Computed values

gas-phase dissociation Al(acac) → Al + acac, acac: acetylacetonato | ωB97M-V//ωB97X-D3(BJ) (remark: not checked against measurements) | bond dissociation energy D_0 5.21 eV